TM run on mercury monoxide (P6_3mc, hexagonal) (remark: doubtful: it includes the strain energy of another functional's geometry) finished: energy of formation = -0.24 eV/atom; vs experiment: HgO (red, orthorhombic, Pnma): formation enthalpy = -90.71 kJ/mol (298.15 K)
DFT (LDA) run on ordered Cs1.5K1.5As (R-3m, rhombohedral) finished: computed band gap = 0.00 eV
DFT (r2SCAN) run on Ti3HfNb2GeSi2 (Amm2, orthorhombic) finished: density = 7.153 g/cm³, mean distance to the nearest neighbour = 2.607 Å, lattice constant a = 3.598 Å, lattice constant b = 11.94 Å, lattice constant c = 6.883 Å, mean distance from the Hf site to its 11 nearest neighbours = 2.911 Å
DFT (PBEsol) run on Rb3LiAg2Bi2 (Pm) finished: transverse speed of sound in a polycrystal = 1.032 km/s, elastic Debye temperature = 105.4 K
SCAN run on Ru3PtNi2 (Cmmm, orthorhombic) (remark: doubtful: it includes the strain energy of another functional's geometry) finished: energy of formation = 0.15 eV/atom
PBEsol+U run on uranous-uranic oxide (Cmmm, orthorhombic), under biaxial strain of +1.5% in the (010) plane finished: net moment = 0.18 μB/atom
PET-OMAD-S (machine-learned potential) run on Au2SiS2Se (Imm2, orthorhombic) finished: bulk modulus = 72 GPa
DFT (r2SCAN) run on Cu3AgNb4O12 (P1, triclinic), at p = 7.5 GPa finished: longest distance from O to its first shell of neighbours = 2.210 Å, change in volume = -3.771 %